Calculated properties

Formula & Symmetry & Case & Functional & Remark & Result \\
\hline
Sc2PtSi & Amm2 & (001) surface & DFT (r2SCAN) & on the first side of (001), S next to Sc, H to Sc and Si & barrier to splitting adsorbed H2S in r2SCAN 0.06 eV; energy of H2S's fragments side by side in r2SCAN -1.66 eV; transition-state energy for splitting H2S in r2SCAN -0.56 eV \\
CaPdIn5 & P4/mmm & (112) surface & DFT (r2SCAN) & on (112), nearest to Ca and In & barrier to splitting adsorbed H2S in r2SCAN 0.53 eV; barrier to splitting gaseous H2S in r2SCAN 0.04 eV; transition-state energy for splitting H2S in r2SCAN 0.036 eV \\